Calculated properties

GGA-PBEsol run on Mg4Bi2AsPO12 [Amm2, orthorhombic] (remark: doubtful: the cell and its end members may not have kept one structure) finished: mixing enthalpy with respect to Cmcm Mg2BiPO6 and Cmcm Mg2BiAsO6 = 2.871 meV per atom